{"formula": "Ca3GaAs3", "sg": "Pnma", "case": "(100) surface", "xc": "r2SCAN", "remark": "may be polar", "surface energy [J/m²]": 1.0}
{"formula": "CuSrF4", "sg": "#140", "xc": "HSE06", "remark": "without scattering by spins", "lattice thermal conductivity along a at 300 K by the Boltzmann equation in HSE06 [W/(m K)]": 3.52, "lattice thermal conductivity along b at 300 K by the Boltzmann equation in HSE06 [W/(m K)]": 3.52, "lattice thermal conductivity along c at 300 K by the Boltzmann equation in HSE06 [W/(m K)]": 3.79, "mean lattice thermal conductivity with one isotope of each element at 300 K by the Boltzmann equation in HSE06 [W/(m K)]": 3.62, "lattice thermal conductivity in its best direction at 300 K by the Boltzmann equation in HSE06 [W/(m K)]": 3.79}
{"formula": "BaLi2SiTe4", "sg": "#121", "xc": "AMSET without the carriers' screening of phonons (r²SCAN's bands fitted to HSE06's, with spin-orbit coupling)", "mobility of electrons at 900 K by AMSET [cm²/(V s)]": 18, "peak power factor with electrons at 900 K by AMSET [μW/(cm K²)]": 4.6, "Seebeck coefficient with 10¹⁹ electrons per cm³ at 900 K by AMSET [μV/K]": -312, "peak figure of merit with electrons at 900 K for an assumed lattice": 0.32, "mobility of electrons at 900 K by AMSET along the second-best axis [cm²/(V s)]": 16, "rate at which polar phonons scatter electrons in the pure crystal at 900 K [per ps]": 258.6}
{"formula": "ZrLiSb", "sg": "#129", "xc": "G0W0 from r²SCAN", "lifetime of electrons at 2 eV by G0W0 [fs]": 4.6, "inelastic mean free path of electrons at 2 eV by G0W0 [nm]": 1.7, "inelastic mean free path of electrons at 5 eV by G0W0 [nm]": 0.8, "lifetime of holes at 2 eV by G0W0 [fs]": 9.4, "inelastic mean free path of holes at 2 eV by G0W0 [nm]": 3.9}